{"compound": "orthorhombic ordered MoAs0.5P0.5", "space_group": "Pmc21", "system": "(010) slab, 19.2 Å film", "method": "PET-OMat-S (machine-learned potential)", "surface formation energy [J/m^2]": 2.1}
{"compound": "orthorhombic Si3CSn2", "space_group": "Imm2", "system": "(010) slab, 17.7 Å film", "method": "PBEsol", "surface formation energy [J/m^2]": 1.1}
{"compound": "B2 RuAl", "space_group": "Pm-3m", "system": "(110) surface, 4.2 Å film", "method": "PBE", "remark": "doubtful: it includes the strain energy of another functional's geometry", "surface formation energy [J/m^2]": 2.4}
{"compound": "Si3Ge5", "space_group": "P3m1", "system": "P substituting for Ge (site 3 of 5), 20% P", "method": "PBEsol", "lattice parameter a [Å]": 3.973, "unit cell dimension c [Å]": 12.34, "average nearest-neighbor distance at the 4-coordinate dopant site [Å]": 2.331, "volume change per atom [%]": -3.133}
{"compound": "ThCr2Si2-type Ru2BaAs2", "system": "(101) slab, 11.9 Å film", "method": "r2SCAN", "workfunction [eV]": 4.2}
{"compound": "γ-Sn3N4", "system": "neutral tin-site vacancy (V_Sn) (6-fold site), 28-atom cell, Sn-rich", "method": "rSCAN", "remark": "doubtful: it includes the strain energy of another functional's geometry", "E_f [eV]": 7.8}
{"compound": "triclinic Pd4Se4Te3S", "space_group": "P1", "method": "PET-OMAD-S (machine-learned potential)", "bulk elastic modulus [GPa]": 87}
{"compound": "orthorhombic VWO4", "space_group": "Cmmm", "system": "(010) slab, 13.7 Å film", "method": "PBE", "DOS near E_F (about ±0.2 eV) [states/eV per atom]": 0.485, "spin polarization near E_F [%]": 48.11, "maximum site-projected spin moment [Bohr magnetons]": 1.329}
{"compound": "rhombohedral Sb", "system": "tin on a lattice site (Sn_Sb), 1 in 32", "method": "PBEsol", "remark": "doubtful", "DOS near E_F (about ±0.4 eV) [states/eV per atom]": 0.230}
{"compound": "BN", "space_group": "P-6m2", "system": "sheet, 3 layers", "method": "LDA", "E_vac − E_VBM [eV]": 6.0}
{"compound": "monoclinic SnGe2N4", "space_group": "P21/m", "method": "PBE", "remark": "doubtful", "average ε_∞": 5.894}
{"compound": "C15 ScIr2", "space_group": "Fd-3m", "system": "Lu substituting for Sc, 1 in 8", "method": "LDA", "DOS near E_F (about ±0.4 eV) [states/eV per atom]": 0.795}